Computed values

amorphous phase of In-Ga-Zn-O with 2:1:1 cation stoichiometry, O atom (bonded to 2 In, 1 Ga and 1 Zn at 1.94 to 2.22 Å), defect-free, quenched sample 1 by r2SCAN with semicore states (remark: such values missed their lab check; a learned potential made the glass; the sign means little, as η is near 1) → ¹⁷O QCC (C_Q) 2.17 MHz
glassy InGaZnO4, O atom (bonded to 2 In and 2 Ga; to 2 In and 1 Ga without the defect; 2.24 Å from the defect) at an O vacancy (charge 0; the missing O was bonded to 2 Ga and 1 Zn; nearest metals Ga at 1.6 Å, Zn at 1.6 Å, Ga at 1.7 Å, Zn at 3.1 Å and In at 3.3 Å) by LAK on r2SCAN geometries (remark: such values missed their lab check; a learned potential made the glass) → ¹⁷O QCC (C_Q) 3.43 MHz
amorphous In2O3, O atom (bonded to 4 In; 3.23 Å from the defect) at interstitial H (charge -1; as a hydroxyl; nearest metals In at 2.6 Å, In at 2.7 Å, In at 2.8 Å, In at 2.9 Å and In at 3.0 Å) by DFT-r2SCAN (remark: such values missed their lab check; a learned potential made the glass; metals trap two of the electrons, and in HSE06 such forms are almost never as stable as charge +1; includes a lasting rearrangement of the glass) → ¹⁷O QCC (C_Q) 3.53 MHz, electric-field-gradient (EFG) asymmetry η 0.58
amorphous phase of In-Ga-Zn-O with 3:1:2 cation stoichiometry, O atom (bonded to 1 In and 3 Zn; to 1 In and 2 Zn without the defect; 2.58 Å from the defect) at an O vacancy holding one H (charge +1; as H on metal; the missing O was bonded to 2 In and 2 Zn; nearest metals Zn at 1.8 Å, In at 2.1 Å, In at 2.5 Å, Zn at 2.6 Å and In at 3.1 Å) by DFT-r2SCAN (remark: such values missed their lab check; a learned potential made the glass) → ¹⁷O QCC (C_Q) -3.39 MHz, electric-field-gradient (EFG) asymmetry η 0.80
amorphous phase of In-Ga-Zn-O with 1:3:2 cation stoichiometry, O atom (bonded to 1 In, 2 Ga and 1 Zn; 3.83 Å from the defect) at an O vacancy holding one H (charge -1; as H on metal; the missing O was bonded to 1 Ga and 3 Zn; nearest metals Ga at 1.6 Å, Zn at 1.6 Å, Ga at 2.0 Å, Ga at 3.2 Å and Ga at 3.3 Å) by HSE06 on r2SCAN geometries (remark: such values missed their lab check; a learned potential made the glass; it may ionize in a larger cell; metals trap two of the electrons, and in HSE06 such forms are almost never as stable as charge +1) → ¹⁷O QCC (C_Q) 3.77 MHz
amorphous phase of In-Ga-Zn-O with 10:1:1 cation stoichiometry, O atom (bonded to 3 In and 1 Ga; 2.51 Å from the defect) at interstitial H (charge -1; as H on metal; nearest metals In at 1.9 Å, In at 2.0 Å, Ga at 2.8 Å, Ga at 3.0 Å and In at 3.1 Å) by HSE06 on r2SCAN geometries (remark: such values missed their lab check; a learned potential made the glass; usually not the lowest form at this charge; the sign means little, as η is near 1) → ¹⁷O QCC (C_Q) 2.52 MHz
amorphous In-Ga-Zn oxide (In:Ga:Zn = 3:1:1), O atom (neighbours In at 2.01 Å (which has 5 O), In at 2.08 Å (6 O), In at 2.16 Å (5 O); 2.69 Å from the defect) at an O vacancy (charge +2; the missing O was bonded to 2 In and 2 Zn; nearest metals Zn at 2.2 Å, In at 2.4 Å, In at 2.5 Å, Zn at 2.7 Å and Ga at 3.4 Å) by HSE06 on r2SCAN geometries (remark: such values missed their lab check; a learned potential made the glass) → ¹⁷O QCC (C_Q) 5.11 MHz, electric-field-gradient (EFG) asymmetry η 0.52
amorphous phase of In-Ga-Zn-O with 2:2:1 cation stoichiometry, O atom (bonded to 1 In and 2 Ga at 1.85 to 2.16 Å), defect-free, quenched sample 1 by LAK on r2SCAN geometries (remark: such values missed their lab check; a learned potential made the glass) → ¹⁷O QCC (C_Q) 5.19 MHz
amorphous phase of In-Ga-Zn-O with 4:2:3 cation stoichiometry, O atom (bonded to 1 In, 1 Ga and 2 Zn; 3.63 Å from the defect) at an O vacancy (charge +2; the missing O was bonded to 1 In, 2 Ga and 1 Zn; nearest metals In at 2.2 Å, Ga at 2.2 Å, Ga at 2.4 Å, Zn at 3.1 Å and Ga at 3.2 Å) by LAK on r2SCAN geometries (remark: such values missed their lab check; a learned potential made the glass; the structure isn't a minimum in HSE06) → ¹⁷O QCC (C_Q) 1.83 MHz
amorphous In-Ga-Zn oxide (In:Ga:Zn = 1:3:6), O atom (bonded to 1 In, 1 Ga and 1 Zn; 2.18 Å from the defect) at interstitial H (charge +1; as a hydroxyl; nearest metals Zn at 2.5 Å, Zn at 2.5 Å, Zn at 2.5 Å, In at 2.6 Å and Zn at 3.1 Å) by HSE06 on r2SCAN geometries (remark: such values missed their lab check; a learned potential made the glass) → ¹⁷O QCC (C_Q) 5.73 MHz
amorphous phase of In-Ga-Zn-O with 5:1:3 cation stoichiometry, O atom (bonded to 3 In and 1 Zn at 1.93 to 2.21 Å), defect-free, quenched sample 1 by r2SCAN with semicore states (remark: such values missed their lab check; a learned potential made the glass) → ¹⁷O QCC (C_Q) 2.97 MHz
a-InGaO (In:Ga = 1:1), O atom (bonded to 2 In and 1 Ga at 1.82 to 2.21 Å), defect-free, quenched sample 2 by HSE06 on r2SCAN geometries (remark: such values missed their lab check; a learned potential made the glass) → ¹⁷O QCC (C_Q) 4.31 MHz
amorphous phase of In-Ga-Zn-O with 1:1:2 cation stoichiometry, O atom (bonded to 2 Ga and 2 Zn; 3.40 Å from the defect) at interstitial H (charge +1; as a hydroxyl; nearest metals Zn at 2.3 Å, Zn at 2.5 Å, Ga at 2.5 Å, In at 2.9 Å and Ga at 3.0 Å) by LAK on r2SCAN geometries (remark: such values missed their lab check; a learned potential made the glass; the sign means little, as η is near 1) → ¹⁷O QCC (C_Q) -3.15 MHz
a-GaZnO (Ga:Zn = 2:1), O atom (bonded to 3 Ga at 1.84 to 1.87 Å), defect-free, quenched sample 1 by LAK on r2SCAN geometries (remark: such values missed their lab check; a learned potential made the glass) → ¹⁷O QCC (C_Q) 5.53 MHz
a-InZnO (In:Zn = 1:3), O atom (bonded to 1 In and 3 Zn at 1.90 to 2.13 Å), defect-free, quenched sample 2 by DFT-r2SCAN (remark: such values missed their lab check; a learned potential made the glass) → ¹⁷O QCC (C_Q) 1.77 MHz, electric-field-gradient (EFG) asymmetry η 0.60
amorphous In-Zn oxide (In:Zn = 1:2), O atom (bonded to 2 In and 3 Zn; 3.88 Å from the defect) at interstitial H (charge -1; as a hydroxyl; nearest metals In at 2.6 Å, Zn at 2.7 Å, In at 2.8 Å, Zn at 2.8 Å and Zn at 2.9 Å) by LAK on r2SCAN geometries (remark: such values missed their lab check; a learned potential made the glass; metals trap two of the electrons, and in HSE06 such forms are almost never as stable as charge +1; includes a lasting rearrangement of the glass) → ¹⁷O QCC (C_Q) -3.07 MHz
glassy Ga2O3, O atom (bonded to 3 Ga at 1.88 to 1.92 Å) (the lower in coupling of 2 such), defect-free, quenched sample 2 by r2SCAN with semicore states (remark: such values missed their lab check; a learned potential made the glass) → ¹⁷O QCC (C_Q) 5.26 MHz
a-InGaO (In:Ga = 3:1), O atom (bonded to 2 In and 1 Ga; 3.65 Å from the defect) at an O vacancy holding one H (charge +1; as H on metal; the missing O was bonded to 3 In and 1 Ga; nearest metals Ga at 1.7 Å, In at 2.2 Å, In at 2.5 Å, Ga at 3.3 Å and In at 3.4 Å) by DFT-r2SCAN (remark: such values missed their lab check; a learned potential made the glass) → ¹⁷O QCC (C_Q) 4.59 MHz, electric-field-gradient (EFG) asymmetry η 0.47